First-principles data

tetragonal lead titanate (space group P4mm) was studied in GW (G0W0@PBE), where its calculated band-gap energy equals 3.49 eV.